MgSb4O8 [P-1, No. 2] (on the lattice of MgBi4O8) was studied in r2SCAN+D3(BJ), where its conduction-band effective mass equals 0.93 m_0. KBaP [F-43m, No. 216] (-1.2% biaxial strain in the (110) plane) was studied in HSE06, where its conduction-band effective mass equals 0.27 m_0. Within rVV10, C10H10Ru [Pnma, No. 62] is found to have a conduction-band effective mass of 1.30 m_0. PbSbAsO6 [P312, No. 149] (on the lattice of BaSbAsO6) was studied in SCAN, where its conduction-band effective mass equals 0.34 m_0. Ca4BiSe2Cl [I4/mmm, No. 139] was studied in GGA-PBEsol (remark: doubtful), where its conduction-band effective mass equals 0.40 m_0. NaAgTlAlS4 [I-4, No. 82] was studied in LMBJ, where its conduction-band effective mass equals 0.57 m_0. Within HSE06, ZnH12TeO9 [R3, No. 146] is found to have a conduction-band effective mass of 1.67 m_0. Within GGA-PBEsol, Ge2CdS2Te [P-3m1] is found to have a conduction-band effective mass of 0.16 m_0. Within r2SCAN+D3(BJ), massicot (PbO) (+0.8% uniaxial strain along [001]) is found to have a conduction-band effective mass of 0.34 m_0. Within HSE06, Na2TlPSe4 [I-42m, No. 121] (on the lattice of Na2TlPS4) is found to have a conduction-band effective mass of 1.29 m_0. C18H4I4N4S4 [P-1, No. 2] was studied in r2SCAN+D3(BJ) (remark: doubtful), where its conduction-band effective mass equals 1.97 m_0. Within rVV10, C6H18F2N2Pd [C2/m, No. 12] (remark: doubtful) is found to have a conduction-band effective mass of 1.98 m_0.